Y2NiSi (Amm2) / HSE / bulk elastic modulus 79 GPa